Calculated properties

[r2SCAN on r2SCAN+rVV10 geometries] polar o-phase (Pca21) HfO2 (100) film with 6 layers of metal ions and vacuum on both sides, polar axis c, 1×2 cell, bare, doped with 1 La for Hf and 1 interstitial H per 51 Å² cell, dopants in the middle layers (remark: not checked against measurements; the doped film is only metastable): solution energy (taking up hexagonal La2O3 and H2O and giving off monoclinic HfO2) = 0.698 eV per La, magnitude of the change on doping in the vacuum-level step = 0.13 eV